Formula & System & Theory & Remark & Result \\
\hline
tetragonal (P42/nmc) ZrO2 with Y on 9.38% of the cation sites and V on 9.38% of the cation sites & stress-free, one quasi-random Zr26Y3V3O64 cell & PBEsol & the same calculation in r2SCAN+rVV10 missed its lab check & average clamped static dielectric constant 39.1; minimum principal value of the static relative permittivity tensor at fixed strain 26.2; middle eigenvalue of the static dielectric tensor at fixed strain 39.7; largest principal low-frequency dielectric constant, clamped (fixed strain) 51.3 \\
tetragonal (P42/nmc) phase of Hf$_{0.5}$Zr$_{0.5}$O$_2$ doped with Lu on 6.25% of cation sites, with 1.56% of the O sites vacant for charge compensation & lattice-matched to the polar phase's (111) plane under 0% biaxial strain, own minimum-energy orientation, cation disorder from a single Hf$_{15}$Zr$_{15}$Lu$_2$O$_{63}$ SQS & r2SCAN & the same calculation in r2SCAN+rVV10 missed its lab check & average clamped static dielectric constant 48.0; clamped out-of-plane static dielectric constant, with the fourfold axis tilted about 55° from the normal 44.7; minimum principal value of the static relative permittivity tensor at fixed strain 19.8; middle eigenvalue of the static dielectric tensor at fixed strain 59.8; largest principal low-frequency dielectric constant, clamped (fixed strain) 64.4 \\
polar orthorhombic (Pca21) ZrO2 with S on 3.12% of the anion sites & variable-cell relaxation to zero stress, Zr$_{32}$O$_{62}$S$_2$ supercell & PBEsol & - & average clamped static dielectric constant 27.2; static relative permittivity ε$_r$ along the long axis a at constant strain 24.0; ε$_{22}$(0), electronic plus ionic, at fixed strain 29.4; polar-axis (c) static dielectric constant, strain-clamped 28.1 \\
P21/c Hf$_{0.5}$Zr$_{0.5}$O$_2$ with 6.25% of the cations replaced by In and 6.25% by Ta & unstressed, disorder represented by a single Hf$_{14}$Zr$_{14}$In$_2$Ta$_2$O$_{64}$ quasirandom cell & LDA & - & average clamped static dielectric constant 18.9; minimum principal value of the static relative permittivity tensor at fixed strain 15.4; middle eigenvalue of the static dielectric tensor at fixed strain 19.8; largest principal low-frequency dielectric constant, clamped (fixed strain) 21.5 \\
polar orthorhombic (Pca21) HfO2 with Ce on 6.25% of the cation sites & (001) film at +3% biaxial strain, one quasi-random Hf30Ce2O64 cell & r²SCAN+rVV10 & not checked against measurements & average clamped static dielectric constant 26.4; static dielectric constant normal to the film at fixed strain 26.7; average ion-clamped dielectric constant ε$_∞$ 4.87; static relative permittivity ε$_r$ along the long axis a at constant strain 21.3; ε$_{22}$(0), electronic plus ionic, at fixed strain 31.2; polar-axis (c) static dielectric constant, strain-clamped 26.7 \\
monoclinic (P21/c) ZrO2 & clamped to the polar phase's (111) plane at 0% biaxial strain, in its own lowest orientation & LDA & not checked against measurements; the monoclinic phase is strongly distorted & average clamped static dielectric constant 25.1; low-frequency clamped dielectric constant normal to the film, long axis at about 55° and twofold axis at about 55° to the normal, normal within its acute angle 22.7; average ion-clamped dielectric constant ε$_∞$ 5.29; minimum principal value of the static relative permittivity tensor at fixed strain 17.4; middle eigenvalue of the static dielectric tensor at fixed strain 23.9; largest principal low-frequency dielectric constant, clamped (fixed strain) 34.1 \\
tetragonal (P42/nmc) ZrO2 with Ba on 6.25% of the cation sites and compensating vacancies on 3.12% of the O sites & stress-free, one quasi-random Zr30Ba2O62 cell & r2SCAN & the same calculation in r2SCAN+rVV10 missed its lab check; the tetragonal cell is distorted, and is tetragonal only on average & average clamped static dielectric constant 38.6; minimum principal value of the static relative permittivity tensor at fixed strain 26.3; middle eigenvalue of the static dielectric tensor at fixed strain 41.6; largest principal low-frequency dielectric constant, clamped (fixed strain) 47.9 \\
(B, Ta) co-doped anatase TiO$_2$ (1 B_Ti + 1 Ta_Ti in 8 f.u.) & most stable ordering identified (P1), optimized at zero stress, undistorted anatase axes labeled so that a ≤ b, single-domain state at 0 K and fixed strain & PBEsol & the same calculation in r2SCAN+rVV10 missed its lab check; the cell is polar, so this may be a frozen ferroelectric's response & average total (electronic + ionic) dielectric constant 39.8; static dielectric constant along a 46.9; static permittivity in the b direction 48.7; static k value in the c direction 23.8 \\
lanthanum and cerium co-doped monoclinic Hf$_{0.5}$Zr$_{0.5}$O$_2$ (P21/c) on 12.5% and 6.25% of cation sites respectively, with 3.12% of O sites vacant for charge compensation & unstressed, disorder represented by a single Hf$_{13}$Zr$_{13}$La$_4$Ce$_2$O$_{62}$ quasirandom cell & LDA & - & average clamped static dielectric constant 20.3; minimum principal value of the static relative permittivity tensor at fixed strain 17.8; middle eigenvalue of the static dielectric tensor at fixed strain 20.7; largest principal low-frequency dielectric constant, clamped (fixed strain) 22.5 \\
vacancy-compensated Sr-doped HfO$_2$ (monoclinic, P21/c) with 3.12% Sr on cation sites and 1.56% vacancies on O sites & lattice-matched to the polar phase's (111) plane under +3% biaxial strain, own minimum-energy orientation, cation disorder from a single Hf$_{31}$SrO$_{63}$ SQS & LDA & not checked against measurements & average clamped static dielectric constant 18.6; static ε$_{zz}$ at fixed strain, z along the film normal, the long axis at about 55° and the twofold axis at about 55° to z, and z within the obtuse angle 19.0; average ion-clamped dielectric constant ε$_∞$ 5.05; minimum principal value of the static relative permittivity tensor at fixed strain 15.3; middle eigenvalue of the static dielectric tensor at fixed strain 19.6; largest principal low-frequency dielectric constant, clamped (fixed strain) 20.8 \\
Ge-doped monoclinic Hf$_{0.5}$Zr$_{0.5}$O$_2$ (P21/c) with 6.25% of cation sites substituted & lattice-matched to the polar phase's (001) plane under -2% biaxial strain, own minimum-energy orientation, cation disorder from a single Hf$_{15}$Zr$_{15}$Ge$_2$O$_{64}$ SQS & r2SCAN & not checked against measurements & average clamped static dielectric constant 18.5; zero-frequency out-of-plane permittivity, strain-clamped, with the long axis along the film normal and an in-plane twofold axis 15.7; average ion-clamped dielectric constant ε$_∞$ 4.71; minimum principal value of the static relative permittivity tensor at fixed strain 15.5; middle eigenvalue of the static dielectric tensor at fixed strain 19.8; largest principal low-frequency dielectric constant, clamped (fixed strain) 20.2 \\
Ge-doped monoclinic (P21/c) ZrO$_2$ with 6.25% of the cation sites substituted, the dopants filling adjacent cation planes in turn, normal to the polar phase's c axis & variable-cell relaxation to zero stress, Zr$_{30}$Ge$_2$O$_{64}$ supercell & HSE06 & - & average clamped static dielectric constant 19.1; minimum principal value of the static relative permittivity tensor at fixed strain 16.4; middle eigenvalue of the static dielectric tensor at fixed strain 19.4; largest principal low-frequency dielectric constant, clamped (fixed strain) 21.4 \\
Ruddlesden-Popper-type Sr$_3$Ti$_2$O$_7$ & film orientation: (001), biaxial strain: -0.5%, SG: I4/mmm, axes: ideal RP cell, a ≤ b, T: 0 K, single domain, constant strain & LDA & the same calculation in r2SCAN+rVV10 missed its lab check & average total (electronic + ionic) dielectric constant 71.8; static dielectric constant ε$_s$ normal to the film plane 28.3; static dielectric constant along a 93.6; static permittivity in the b direction 93.6; static k value in the c direction 28.3 \\
monoclinic (P21/c) HfO2 with Gd on 6.25% of the cation sites and compensating vacancies on 1.56% of the O sites & clamped to the polar phase's (111) plane at -2% biaxial strain, in its own lowest orientation, one quasi-random Hf30Gd2O63 cell & r²SCAN+rVV10 & not checked against measurements; the monoclinic phase is strongly distorted & average clamped static dielectric constant 21.7; low-frequency clamped dielectric constant normal to the film, long axis at about 55° and twofold axis at about 55° to the normal, normal within its acute angle 22.5; average ion-clamped dielectric constant ε$_∞$ 4.55; minimum principal value of the static relative permittivity tensor at fixed strain 16.5; middle eigenvalue of the static dielectric tensor at fixed strain 21.1; largest principal low-frequency dielectric constant, clamped (fixed strain) 27.4 \\
Ti-doped monoclinic Hf$_{0.5}$Zr$_{0.5}$O$_2$ (P21/c) with 6.25% of cation sites substituted & lattice-matched to the polar phase's (111) plane under -2% biaxial strain, own minimum-energy orientation, cation disorder from a single Hf$_{15}$Zr$_{15}$Ti$_2$O$_{64}$ SQS & r2SCAN & not checked against measurements; the monoclinic phase is strongly distorted & average clamped static dielectric constant 22.4; low-frequency clamped dielectric constant normal to the film, long axis at about 55° and twofold axis at about 55° to the normal, normal within its acute angle 20.9; average ion-clamped dielectric constant ε$_∞$ 4.78; minimum principal value of the static relative permittivity tensor at fixed strain 16.2; middle eigenvalue of the static dielectric tensor at fixed strain 22.3; largest principal low-frequency dielectric constant, clamped (fixed strain) 28.7 \\
P21/c Hf$_{0.5}$Zr$_{0.5}$O$_2$ with 3.12% of the cations replaced by Gd and 3.12% by Ta & unstressed, disorder represented by a single Hf$_{15}$Zr$_{15}$GdTaO$_{64}$ quasirandom cell & HSE06 & - & average clamped static dielectric constant 18.4; minimum principal value of the static relative permittivity tensor at fixed strain 15.4; middle eigenvalue of the static dielectric tensor at fixed strain 19.0; largest principal low-frequency dielectric constant, clamped (fixed strain) 20.8 \\
8-formula-unit anatase TiO$_2$ supercell with 7 Ge substituted for Ti & one quasi-random supercell, fully relaxed lattice, P$\bar{4}$2m symmetry, parent anatase axes a ≤ b, monodomain response at 0 K and fixed strain & LDA & the same calculation in r2SCAN+rVV10 missed its lab check & average total (electronic + ionic) dielectric constant 12.1; static dielectric constant along a 13.5; static permittivity in the b direction 13.5; static k value in the c direction 9.39 \\
tetragonal (P42/nmc) HfO$_2$ co-doped with 12.5 at.% Lu and 12.5 at.% Ta (cation basis) & unstressed, disorder represented by a single Hf$_{24}$Lu$_4$Ta$_4$O$_{64}$ quasirandom cell & LDA & the same calculation in r2SCAN+rVV10 missed its lab check & average clamped static dielectric constant 36.6; minimum principal value of the static relative permittivity tensor at fixed strain 25.9; middle eigenvalue of the static dielectric tensor at fixed strain 40.7; largest principal low-frequency dielectric constant, clamped (fixed strain) 43.3 \\
tetragonal (P42/nmc) phase of HfO$_2$ doped with Ba on 3.12% of cation sites, with 1.56% of the O sites vacant for charge compensation & lattice-matched to the polar phase's (111) plane under -1% biaxial strain, own minimum-energy orientation, cation disorder from a single Hf$_{31}$BaO$_{63}$ SQS & PBEsol & the same calculation in r2SCAN+rVV10 missed its lab check; the tetragonal cell is distorted, and is tetragonal only on average & average clamped static dielectric constant 31.7; clamped out-of-plane static dielectric constant, with the fourfold axis tilted about 55° from the normal 36.4; minimum principal value of the static relative permittivity tensor at fixed strain 26.2; middle eigenvalue of the static dielectric tensor at fixed strain 31.6; largest principal low-frequency dielectric constant, clamped (fixed strain) 37.4 \\
polar orthorhombic (Pca21) HfO2 with Y on 12.5% of the cation sites, Si on 6.25% of the cation sites and compensating vacancies on 3.12% of the O sites & stress-free, one quasi-random Hf26Y4Si2O62 cell & r²SCAN+rVV10 & the polar phase is strongly distorted & average clamped static dielectric constant 25.8; static relative permittivity ε$_r$ along the long axis a at constant strain 18.8; ε$_{22}$(0), electronic plus ionic, at fixed strain 25.5; polar-axis (c) static dielectric constant, strain-clamped 33.0 \\
Hf$_{0.5}$Zr$_{0.5}$O$_2$:B (Pca2₁, 6.25% cation-site substitution, 1.56% of O sites vacant for charge balance) & unstressed, disorder represented by a single Hf$_{15}$Zr$_{15}$B$_2$O$_{63}$ quasirandom cell & r²SCAN+rVV10 & - & average clamped static dielectric constant 22.5; static relative permittivity ε$_r$ along the long axis a at constant strain 18.9; ε$_{22}$(0), electronic plus ionic, at fixed strain 23.4; polar-axis (c) static dielectric constant, strain-clamped 25.3 \\
anatase TiO2 with 2 Y for Ti and 2 F for O in 8 formula units & lowest arrangement found, stress-free, space group P-1, the ideal anatase cell's axes a ≤ b, single domain at 0 K and fixed strain & r²SCAN+rVV10 with PBEsol's Born charges and ε∞ & this method missed its lab check; the anatase cell is partly reconstructed & average total (electronic + ionic) dielectric constant 39.1; static dielectric constant along a 35.8; static permittivity in the b direction 55.3; static k value in the c direction 26.2 \\
tetragonal (P42/nmc) ZrO2 with Cd on 9.38% of the cation sites and compensating vacancies on 4.69% of the O sites & stress-free, one quasi-random Zr29Cd3O61 cell & r²SCAN+rVV10 & this method missed its lab check; the tetragonal cell is distorted, and is tetragonal only on average & average clamped static dielectric constant 31.8; minimum principal value of the static relative permittivity tensor at fixed strain 26.6; middle eigenvalue of the static dielectric tensor at fixed strain 33.4; largest principal low-frequency dielectric constant, clamped (fixed strain) 35.5 \\
vacancy-compensated La-doped ZrO$_2$ (monoclinic, P21/c) with 6.25% La on cation sites and 1.56% vacancies on O sites & lattice-matched to the polar phase's (001) plane under +3% biaxial strain, own minimum-energy orientation, cation disorder from a single Zr$_{30}$La$_2$O$_{63}$ SQS & LDA & not checked against measurements & average clamped static dielectric constant 20.6; clamped out-of-plane static permittivity, with the long and twofold axes both in the film plane 22.9; average ion-clamped dielectric constant ε$_∞$ 5.23; minimum principal value of the static relative permittivity tensor at fixed strain 17.6; middle eigenvalue of the static dielectric tensor at fixed strain 21.2; largest principal low-frequency dielectric constant, clamped (fixed strain) 23.0 \\